First-principles data

With r²SCAN, we obtain for V_Si + H near the SiO2/4H-SiC interface (polar faces) (0.7 Å from the SiO2/4H-SiC(0001) Si-face interface (interface 1), on the 4H-SiC side) (remark: one site in one model; the same calculation in HSE06 missed its lab check) a thermodynamic transition level ε(-2/-3) relative to the 4H-SiC valence band maximum of 2.33 eV.
Calculations on N migration by the interstitial mechanism in NbAl3 (I4/mmm) (at the highest saddle for diffusion within the (001) plane, N next to 4 Al) with r²SCAN yield an energy ħω of the lower of the two N modes transverse to the diffusion path (frozen lattice) of 44 meV and an energy ħω of the higher of the two N modes transverse to the diffusion path (frozen lattice) of 115 meV.
Calculations on a polar Pca2_1 Hf0.5Zr0.5O2(001) slab between the (110) faces of two molybdenum electrodes shorted together (8 cation layers thick, ordered alloy, bcc Mo strained to match the film, abrupt interfaces, single domain, polarization relative to cubic fluorite, 1/2 extra N per outermost cation at the top interface, P pointing toward that interface) with TASK on r2SCAN+rVV10 geometries (remark: not checked against measurements) yield an out-of-plane electric field in the film (negative when opposite to the polarization) of 0.8 MV/cm.
With r2SCAN ΔSCF, we obtain for a pair made of a Nb-on-Hf substitution and a F interstitial in monoclinic HfO2 (P21/c, no. 14) (charge 0, atom: F with 3 Hf at 2.14 to 2.46 Å and 6 O at 2.26 to 2.57 Å, part of the defect) (remark: such values missed their lab check, which had only other elements) a F 1s core-level binding energy shift relative to substitutional F on the O site in charge state +1 of -2.01 eV, an initial-state component of the F 1s XPS chemical shift, referenced to fluorine substituting for oxygen in the +1 charge state of -1.81 eV and a final-state contribution to the F 1s core-level shift relative to F on the O site in charge state +1 of -0.20 eV.